Simulation summary

Task: estimate the r2SCAN ΔSCF on r2SCAN+rVV10 geometries result for a C atom (in C4F6; bonded to 2 F and C) of reacted hexafluorobutadiene (turned into C5H3F6 (with CH3 from the slab, on Si)) on α-cristobalite SiO2(101) with 2.4 OSiMe3 and 2.4 OH per nm² (coverage 0.61 per nm²) (remark: not checked against measurements; one of several forms of this termination; other products may be lower).
Answer: C 1s core-level shift with respect to C bound to 2 F and another C in gaseous C4F6 -1.63 eV, initial-state C 1s CLS vs. C with 2 F and one C as nearest neighbors in C4F6 vapor -0.90 eV and final-state contribution to the C 1s core-level shift relative to C bonded to 2 F and C in gas-phase C4F6 -0.73 eV